Simulation summary

According to r2SCAN meta-GGA, orthorhombic Y2RhSe (yttrium rhodium selenide) (space group Cmcm) has a states at the Fermi level of 0.63 per eV per atom.